Within AM05, a substitutional Bi impurity at the Pb site in pyrite-type plumbic oxide (substitution level 1/16) (remark: doubtful: it includes the strain energy of another functional's geometry) is found to have a substitutional energy of -1.00 eV.
Within HSE06, a substitutional K impurity at the Sr site in Ca5Sr2Ba5 in C2/m (substitution level 1/6) is found to have a substitutional energy of 0.41 eV.